Fr₄TlF₅ (I4), neutral francium-on-thallium antisite, 40-atom simulation cell
functional: DFT-HSE06
average outward displacement of the defect's nearest neighbors: 0.416 Å
largest displacement of a host atom: 0.416 Å